r2SCAN+rVV10 on rescaled PBEsol geometries run on Ir (iridium) [Fm3̄m], step along [011] on the (100) surface, obtained from the unreconstructed stepped (11 1̄ 1) surface with single-layer steps and 14.9 Å terraces (remark: such dipoles came out smaller than the few measured ones) finished: step dipole moment per period (positive if it lowers the work function) = 0.129 D